Calculated properties

crystal	space group	case	functional	result
In2SnO5	P1	-	r2SCAN+rVV10	energy of formation -1.9 eV per atom
NbTi3C4	Cmmm, No. 65	-	r2SCAN	density 5.66 g/cm³; energy above competing phases 1 meV/atom; cohesive energy 7.29 eV/atom; states at Fermi level 0.23 per eV per atom
CaMo4Au2	R3m	-	r2SCAN	net moment 0.0 μB per atom
NdAlBi2	Pm	-	r2SCAN+rVV10	energy of formation -0.6 eV per atom
NbLa3S5	Cm, No. 8	-	r2SCAN+rVV10	density 5.42 g/cm³; energy above competing phases 53 meV/atom; cohesive energy 6.08 eV/atom; states at Fermi level 0.21 per eV per atom
AlGaInFeO6	P3m1, No. 156	-	r2SCAN+U	net moment 0.0 μB per atom
Mg5(BO3)3F	Pnma	-	diffusion Monte Carlo on cohesion (with LDA's fixed nodes)	cohesive energy by diffusion Monte Carlo 5.89 eV per atom
Bi2Mn2O3Se2	I4/mmm	-	HSE06	energy of formation -1.1 eV per atom
IrSnO4	P2/c, No. 13	-	r2SCAN+rVV10	volume 11 Å³ per atom
Ir2CuO5	Pmma, No. 51	-	r2SCAN	density 9.98 g/cm³; energy above competing phases 57 meV/atom; cohesive energy 4.89 eV/atom; states at Fermi level 0.46 per eV per atom
Co2V2O7 (cobalt pyrovanadate)	C2/c, No. 15	-	r2SCAN+U	density 3.73 g/cm³; energy above competing phases 10 meV/atom
Ti2AuGa	I4/mmm	no spin	r2SCAN	density 9.35 g/cm³; cohesive energy 4.38 eV/atom; states at Fermi level 1.019 per eV per atom